amorphous MoO3, OH coverage 4.1 nm⁻² (native MoOx model), RuO4 adsorbed, supercell area of 1.46 nm² | HSE06-D3(BJ)//r2SCAN+rVV10 (remark: not checked against measurements; one patch of a glass that a learned potential made) | molecular adsorption energy, E(surface + molecule) − E(surface) − E(molecule) -0.42 eV
pristine Cu(111), 3-hexyne adsorbed, supercell area of 0.88 nm² | RPBE//r2SCAN+rVV10 (remark: not checked against measurements) | molecular adsorption energy, E(surface + molecule) − E(surface) − E(molecule) 0.09 eV
a-Si3N4 with an areal density of 4.3 per nm² for NH2 and 4.3 per nm² for NH, tricarbonyl(cycloheptatriene)molybdenum adsorbed, supercell area of 1.16 nm² | HSE06-D3(BJ)//r2SCAN+rVV10 (remark: not checked against measurements; one patch of a glass that a learned potential made; the slab has a lower form) | molecular adsorption energy, E(surface + molecule) − E(surface) − E(molecule) -1.03 eV
a-HfO2 slab with 6.7 surface OH per nm², tetrakis(dimethylamido)hafnium adsorbed on a full inhibitor layer of methanesulfonic acid (bound by MeSO3H + OH* → CH3SO3* + H2O; 4.2 per nm²), less one molecule per cell,, supercell area of 1.19 nm² | rev-vdW-DF2//r2SCAN+rVV10 (remark: not checked against measurements; one patch of a glass that a learned potential made; the reference layer relaxed to a lower form) | molecular adsorption energy, E(surface + molecule) − E(surface) − E(molecule) -0.73 eV
NH2-terminated α-cristobalite SiO2(101) (4.9 NH2/nm²), (dimethylamino)trimethylsilane adsorbed, supercell area of 1.63 nm² | rev-vdW-DF2//r2SCAN+rVV10 (remark: not checked against measurements; the slab has a lower form; the surface is metastable, as it has a lower form) | molecular adsorption energy, E(surface + molecule) − E(surface) − E(molecule) -0.61 eV
bare W(110), bis(ethylbenzene)molybdenum adsorbed on a full inhibitor layer of trimethoxy(propyl)silane (bound by Si(nPr)(OMe)3 → SiC5H13O2* + CH2O* + ½ H2; 2.0 per nm²), 1.48 nm² cell | optB88-vdW//r2SCAN+rVV10 (remark: not checked against measurements; the reference layer relaxed to a lower form) | molecular adsorption energy, E(surface + molecule) − E(surface) − E(molecule) -1.08 eV
unpassivated, adsorbate-free p(2x2) Ge(100) with asymmetric surface dimers, PH3 adsorbed, supercell area of 1.28 nm² | r2SCAN+rVV10 | molecular adsorption energy, E(surface + molecule) − E(surface) − E(molecule) -1.04 eV
pristine Co(0001), butanethiol adsorbed, supercell area of 0.84 nm² | optB88-vdW//r2SCAN+rVV10 (remark: not checked against measurements) | molecular adsorption energy, E(surface + molecule) − E(surface) − E(molecule) -1.40 eV
a-Ta2O5 slab with 4.7 surface OH per nm², RuO4 adsorbed, supercell area of 1.27 nm² | HSE06-D3(BJ)//r2SCAN+rVV10 (remark: not checked against measurements; one patch of a glass that a learned potential made; the slab has a lower form) | molecular adsorption energy, E(surface + molecule) − E(surface) − E(molecule) -0.84 eV
hydroxylated m-ZrO2(-111) with 4.5 bridging OH/nm², H2O adsorbed on a full inhibitor layer of butylphosphonic acid (bound by BuPO3H2 + OH* → PC4H10O3* + H2O; 4.5 per nm²), supercell area of 1.33 nm² | ωB97M-V//r2SCAN+rVV10 (remark: r2SCAN+rVV10 missed its lab check on layers' densities and losses; the reference surface relaxed to a lower form) | molecular adsorption energy, E(surface + molecule) − E(surface) − E(molecule) -0.40 eV
a-TiO2 slab with 4.1 surface OH per nm², bis(ethylcyclopentadienyl)ruthenium adsorbed on a full inhibitor layer of acetylacetone (enol) (bound by Hacac + OH* → C5H7O2* + H2O; 2.0 per nm²), less one molecule per cell,, supercell area of 1.46 nm² | optB88-vdW//r2SCAN+rVV10 (remark: not checked against measurements; one patch of a glass that a learned potential made) | molecular adsorption energy, E(surface + molecule) − E(surface) − E(molecule) -1.22 eV
a-Al2O3 slab with 7.2 surface OH per nm², tricarbonyl(1,3-cyclohexadiene)ruthenium adsorbed, supercell area of 1.11 nm² | HSE06-D3(BJ)//r2SCAN+rVV10 (remark: not checked against measurements; one patch of a glass that a learned potential made; the slab has a lower form) | molecular adsorption energy, E(surface + molecule) − E(surface) − E(molecule) -0.99 eV